At the DFT (PBEsol) level, oxygen-site nitrogen (site 2 of 5) in SiO2 [Cmc21] (1 in every 16 substituted) shows a cell spin magnetic moment of 1 Bohr magnetons and a maximum spin magnetic moment on a single atom of 0.559 Bohr magnetons.

According to r2SCAN+rVV10, V substituting for Ge in stannite Cu2ZnGeS4 [I-42m] (1 in 4) has a cell spin magnetic moment of 1 Bohr magnetons and a maximum spin magnetic moment on a single atom of 1.230 Bohr magnetons.

At the MS1 level, neutral interstitial lithium in RbGeSbBr6 [P312] (27 atoms/cell) shows a cell spin magnetic moment of 0.999 Bohr magnetons.

At the DFT (PBEsol) level, chlorine-site sulfur in Cs2NaFeCl6 [I4/mmm] (1 in every 18 substituted) shows a cell spin magnetic moment of 14 Bohr magnetons and a maximum spin magnetic moment on a single atom of 3.893 Bohr magnetons.